First-principles data

In₂Al₅GeSb₆ (P1) (two solute atoms near each other) was studied in r2SCAN (remark: doubtful), where its M_tot per cell equals 0.222 Bohr magnetons, its largest on-site spin moment equals 0.048 Bohr magnetons and its pair interaction energy (negative = attractive) equals 0.074 eV.
A substitutional Re impurity at the Al site (Re_Al) in rhombohedral lanthanum aluminate (substitution level 1/8) was studied in optB88-vdW, where its M_tot per cell equals 2 Bohr magnetons and its largest on-site spin moment equals 1.500 Bohr magnetons.
Ge substituting for Al (next to 3 P and 1 Sb) in Ga2Al2P3Sb (P3m1) (25% Ge) was studied in HSE06 (remark: doubtful), where its M_tot per cell equals 0.250 Bohr magnetons and its largest on-site spin moment equals 0.059 Bohr magnetons.
A substitutional Sn impurity at the Mn site (Sn_Mn) in manganese aluminum (Pm3̄m) (substitution level 1/16) was studied in HISS (remark: doubtful), where its M_tot per cell equals 56 Bohr magnetons.